Computed values

| formula | space group | case | experiment | functional | remark | result |
|---|---|---|---|---|---|---|
| beta-tin Si | I4_1/amd | Bi on a lattice site (Bi_Si), 1/32 substitution | - | LDA | - | electronic density of states near the Fermi level (within about 0.4 eV) 0.353 states/eV per atom |
| Zn2Cd3S3Se2 | Cm | - | - | revPBE+D3(BJ) | - | effective mass of electrons 0.11 m_e |
| Li5AlO4(010) | Pmmn | 6.4 Å slab | - | r²SCAN | - | ionisation energy 5.0 eV |
| SnSiO4 | C2221 | (110) surface, 5.1 Å film | - | PBEsol | - | computed E_gap 2.7 eV |
| Ag2Ni3Sn2(001) | C2/m | 14.9 Å slab | - | MACE-MPA-0 (machine-learned potential) | - | surface energy per unit area 1.0 J m-2 |
| BaSnF4 | P4/nmm | Bi substituting for Sn, 1 in 4 | - | vdW-DF | doubtful: it includes the strain energy of another functional's geometry | substitution energy E_sub 2.6 eV |
| 2H delafossite CuInO2 | - | neutral Cu monovacancy (V_Cu), 32-atom simulation cell | - | PBE | - | mean outward relaxation of the nearest neighbours around the defect 0.084 Å; maximum change in position of a host atom 0.125 Å |
| Ga2TeSe | - | sheet | - | HSE06@PBE | doubtful | electron affinity (EA) 3.7 eV |
| Ge2SnN4 | Pm | - | - | MACE-MPA-0 (machine-learned potential) | - | G_VRH 49.67 GPa; VRH Young's modulus 133.3 GPa; highest Gamma-point phonon wavenumber of the calculated cell 785.7 cm⁻¹ |
| CoNiSi4 | R-3m | neutral Si-on-Ni antisite defect (Si_Ni), 24-atom simulation cell | - | PBEsol | - | electronic density of states near the Fermi level (within about 0.4 eV) 0.261 states/eV per atom |
| HfWC | P3m1 | neutral C vacancy, 27-atom cell | - | r²SCAN | - | mean outward relaxation of the nearest neighbours around the defect 0.034 Å; maximum change in position of a host atom 0.073 Å |
| CrSi2-type TaGe2(0001) | - | 11.2 Å slab | - | PBE | - | electronic density of states near the Fermi level (within about 0.2 eV) 0.711 states/eV per atom |
| Ge7Si | P3m1 | neutral Ge monovacancy (V_Ge) (site 2 of 7), 32-atom simulation cell | - | mBJ | doubtful | total magnetic moment per cell 0.000 Bohr magnetons |
| 3C-SiC(110) | - | H-terminated 4.6 Å slab | bulk SiC (3C, F-43m): smallest direct gap 6.0 eV (298 K) | LDA | - | computed smallest direct gap 2.769 eV |
| IrCoSi2 | P2_1 | - | - | r²SCAN | doubtful: it includes the strain energy of another functional's geometry | ΔE_f -0.5 eV atom⁻¹ |
| Fe2CoNiB4 | Pm | - | - | PBEsol | - | electronic density of states near the Fermi level (within about 0.4 eV) 0.564 states/eV per atom; spin polarization near the Fermi level -39.61 %; largest local magnetic moment (spin contribution) 0.710 Bohr magnetons |
| HfZr2TiO8 | Pm | neutral Zr monovacancy (V_Zr) (site 1 of 2), 24-atom simulation cell | - | PBE | - | mean outward relaxation of the nearest neighbours around the defect 0.144 Å; maximum change in position of a host atom 0.386 Å |
| CoAl2(001) | P2/m | 12.7 Å slab | - | LDA | - | WF 4.6 eV |
| α-cristobalite-like CO2 | P41212 | (001) surface, 4.2 Å film | - | HSE06 | - | ionisation energy 10.6 eV |
| fcc Co(110) | - | 16.2 Å slab | - | PBE | - | electronic density of states near the Fermi level (within about 0.2 eV) 1.181 states/eV per atom; spin polarization near the Fermi level -73.00 %; largest local magnetic moment (spin contribution) 1.871 Bohr magnetons |
| NbNiAl2 | I-4m2 | (100) surface, 5.7 Å film | - | PBE | - | surface energy per unit area 1.9 J m-2 |
| cooperite (PtS) | - | (101) facet, 15.1 Å slab | - | r²SCAN | - | surface energy per unit area 0.9 J m-2 |
| ZnCr2O4 | I4_1/amd | N substitutional on O (N_O), 1/16 substitution | - | r²SCAN+rVV10 | - | total magnetic moment per cell 1 Bohr magnetons; largest local magnetic moment (spin contribution) 2.404 Bohr magnetons |
| InGaSSe | R3m | sheet, 2 layers | - | PBE+D3(BJ) | - | cleaving energy 0.3 J m-2 |
| HgZn3S4 | P-4m2 | ε_biaxial = +1.2%, strain plane (001) in the ordered-cell basis | - | HSE06 | - | computed maximum gap around the Fermi energy 2.303 eV; computed E_LUMO − E_HOMO 2.303 eV |
| WTiS4 | Imma | - | - | PBEsol | - | ΔE_f -1.0 eV atom⁻¹ |
| K6Si2O7 | P21/c | neutral K vacancy (site 1 of 3), 30-atom cell, from the pure elements | - | PET-OMat-S (machine-learned potential) | - | defect formation enthalpy ΔH_f 2.7 eV |
| GeSnSi2O8 | Pmmm | - | - | LDA | - | ΔE_f -2.3 eV atom⁻¹ |
| W2MoSi6 | Fmmm | neutral C in an interstitial position (C_i), 27-atom cell, chemical potentials of the pure elements | - | PBEsol | doubtful: it includes the strain energy of another functional's geometry | defect formation enthalpy ΔH_f 4.3 eV |
| GeSi5(100) | Imm2 | H-terminated 7.8 Å slab | - | SCAN | doubtful: it includes the strain energy of another functional's geometry | surface formation energy with respect to the bulk and H2 molecules 0.165 J m-2 |
| In8AlGaP6As4 | P1 | - | - | PET-OMAD-S (machine-learned potential) | - | ΔE_f -0.2 eV atom⁻¹ |
| BaCd2Sb2 | P-3m1 | - | - | LDA | doubtful: it includes the strain energy of another functional's geometry | ΔE_f -0.5 eV atom⁻¹ |